First-principles data

a-InGaZnO (In:Ga:Zn = 2:1:1), Zn atom (neighbours O at 1.94, 2.04 and 2.06 Å; H at 1.65 Å; nearest metal Zn at 2.82 Å; 1.65 Å from the defect) at an O vacancy holding one H (charge +1; as H on metal; the missing O was bonded to 2 In and 2 Zn; nearest metals Zn at 1.8 Å, Zn at 2.0 Å, In at 2.3 Å, In at 2.6 Å and Ga at 3.4 Å) / LAK ΔSCF on r2SCAN geometries (remark: not checked against measurements; a learned potential made the glass; without the cell's charged background, about 0.2 eV higher per unit of positive charge) / Zn 2p binding energy relative to the average for zinc in the defect-free film: 0.89 eV
amorphous Al$_{2}$O$_{3}$ film on amorphous InGaZnO$_{4}$, Zn atom (bonded to 4 O at 1.91 to 2.10 Å; 1.8 Å into the amorphous InGaZnO4 from the interface) in a stack / r2SCAN ΔSCF on HSE06 geometries (remark: atoms' shifts narrowly missed their lab check; one small model of the interface) / ΔBE(Zn 2p) vs. the amorphous InGaZnO$_{4}$ interior mean: 0.27 eV